Calculated properties

When Ga3AlSb4 [#215] is calculated with r2SCAN+rVV10, the ΔEf is -0.21 eV/atom.
When Au2PtHf [#123] is calculated with SevenNet-0 (machine-learned potential), the ΔEf is -0.66 eV/atom.
We ran PBEsol on BaP3 [#14] and found that its ΔEf is -0.71 eV/atom.
We ran HSE06 on Zr2NbMoN4 [Pmm2] and found that its ΔEf is -1.24 eV/atom.
When ZnAg2GeSe2S2 [#5] is calculated with HSE06, the ΔEf is -0.44 eV/atom.
We ran SCAN+rVV10 on ScAuO2 [R-3m] and found that its ΔEf is -2.51 eV/atom.
We ran LAK on TiPd2In [Fm-3m] and found that its ΔEf is -0.51 eV/atom.
We ran WC on NbAlPb2O6 [#225] (remark: doubtful: it includes the strain energy of another functional's geometry) and found that its ΔEf is -2.21 eV/atom.